Calculated properties

| Compound | Symmetry | Case | Functional | Remark | Result |
|---|---|---|---|---|---|
| Ge2Y2Te5 | P-3m1, no. 164 | +1.5% (0001) biaxial strain | rVV10 | without LO-TO splitting | top optical phonon 175 cm⁻¹ |
| Ca3Pd6NiP4 | C2/m, no. 12 | - | DFT (PBE) | - | largest spin moment on one atom 0.000 μB |
| Bi5AsSe4Te5 | P3m1, no. 156 | - | r2SCAN meta-GGA | - | calculated smallest direct gap 0.266 eV |
| PbCdTe2 | Cm, no. 8 | - | DFT (PBEsol) | - | mean electron mass 0.81 electron masses |
| MoS2 | - | sheet, under an in-plane biaxial strain of +1.6% | r2SCAN meta-GGA | - | electron affinity 4.71 eV |
| MgGdCu5 | Pnma | - | PBE+U | - | energy of formation -0.19 eV per atom |
| Al2NP | P3m1, no. 156 | -1% (11-20) biaxial strain | PET-OMAD-S (machine-learned potential) | - | lowest optical phonon at the zone centre (negative if imaginary) 143.3 cm⁻¹ |
| Ag2CdSiSe4 | I-4, no. 82 | - | DFT (PBEsol) | - | hole mass (harmonic mean over directions) 0.804 m_e |
| YLaSiGeO7 | P1, no. 1 | +1.2% (010) biaxial strain | MACE-MPA-0 (machine-learned potential) | - | energy relative to the unstrained cell 1.999 meV/atom; mean in-plane stress, positive in tension 1.812 GPa |
| PbTiO2Te | I4mm, no. 107 | at 5 GPa | DFT (PBEsol) | - | change in volume -5.203 % |
| MgI2 | - | sheet | r2SCAN+rVV10 | - | ionization potential 6.69 eV |
| MgSiPAs | R3m, no. 160 | - | DFT (PBEsol) | - | density 2.963 g/cm³; mean distance to the nearest neighbour 2.349 Å; lattice constant a 3.892 Å; lattice constant c 20.29 Å; mean distance from the Si site to its 4 nearest neighbours 2.369 Å |